{"formula": "CuCl", "sg": "P63mc", "case": "on the lattice of CuBr", "xc": "PBE0", "calculated energy gap [eV]": 2.1, "observed": "unstrained CuCl (γ, cubic): band gap = 3.4 eV (direct, at low temperature)"}
{"formula": "ordered Sn₀.₂₅Si₀.₇₅O₂", "sg": "C2/m", "case": "-3% biaxial strain in (010), no Poisson relaxation", "xc": "r2SCAN meta-GGA", "calculated energy gap [eV]": 5.0}
{"formula": "Na₂CuClBr₂", "sg": "P3m1", "case": "cell parameters taken from Ag₂CuClBr₂", "xc": "rSCAN", "calculated energy gap [eV]": 2.0}
{"formula": "Li₆Hf₂O₇", "sg": "C2/c", "case": "(001)-plane biaxial strain: +3%", "xc": "DFT (PBE)", "calculated energy gap [eV]": 4.3}
{"formula": "In₃P₂As", "sg": "P3m1", "case": "(0001)-plane biaxial strain: +1.5%", "xc": "GW (G₀W₀@PBE)", "calculated energy gap [eV]": 0.7}
{"formula": "LiFeC₂O₆", "sg": "R32", "xc": "DFT-LDA", "calculated energy gap [eV]": 0.3}
{"formula": "BaCaTi2O6", "sg": "Pmm2", "xc": "DFT (PBEsol)", "calculated energy gap [eV]": 2.0}
{"formula": "MgMn2Se4", "sg": "Fd-3m", "case": "no spin", "xc": "WC", "calculated energy gap [eV]": 0.0}
{"formula": "ordered Cd₀.₅Zn₀.₅Te", "sg": "Pmm2", "case": "(001)-plane biaxial strain: +1%", "xc": "PBE0@PBE", "calculated energy gap [eV]": 2.2}
{"formula": "orthorhombic SiS2", "sg": "Ibam", "case": "+2.4% biaxial strain in the (001) plane", "xc": "GW (G₀W₀@PBE)", "calculated energy gap [eV]": 4.6}
{"formula": "W₂Mo₂S₇Se", "sg": "P3m1", "case": "under 1.5 GPa pressure", "xc": "r²SCAN+D3(BJ)", "calculated energy gap [eV]": 0.8}
{"formula": "HfW₂TiSi₄", "sg": "Pmm2", "case": "under 10 GPa pressure", "xc": "DFT (PBE)", "calculated energy gap [eV]": 0.0}